Computed values

CuAuK4AsP in Cm, monoclinic (at 2 GPa) was studied in DFT-HSE06, where its calculated smallest direct gap equals 1.804 eV and its hole mass (harmonic mean over directions) equals 1.759 m_e.
tetragonal LiYO2 in I41/amd was studied in MACE-MPA-0 (machine-learned potential), where its shear modulus (Hill average) equals 24.02 GPa, its Young's modulus (Hill average) equals 65.81 GPa, its elastic constant C11 equals 172.1 GPa, its elastic constant C12 equals 171.7 GPa, its elastic constant C13 equals 69.64 GPa and its elastic constant C33 equals 56.69 GPa.
the cesium barium cadmium telluride Cs2BaCd2Te4 in C2/m, monoclinic was studied in SevenNet-0 (machine-learned potential), where its shear modulus (Hill average) equals 5.41 GPa, its Young's modulus (Hill average) equals 14.40 GPa, its Poisson's ratio (Hill average) equals 0.331, its longitudinal speed of sound in a polycrystal equals 2.118 km/s, its transverse speed of sound in a polycrystal equals 1.066 km/s and its elastic Debye temperature equals 100.7 K.
C10O10Tc2 in C2/c, monoclinic was studied in DFT (LDA), where its calculated smallest direct gap equals 2.833 eV.